With HSE06, we obtain for a defect pair of fluorine at the nitrogen position and phosphorus at the nitrogen position (F_N–P_N) in α-GaN (charge +1, spin 1/2, about C1 symmetry, nucleus: Ga with 2 N at 1.92 Å and 1 P at 2.23 Å, with the most spin) (remark: this charge is never the stable one; the isotropic part lacks core polarization) a principal ⁶⁹Ga hyperfine value (smallest in size) of 1188 MHz, a principal ⁶⁹Ga hyperfine value (middle in size) of 1189 MHz and a principal ⁶⁹Ga hyperfine value (largest in size) of 1438 MHz.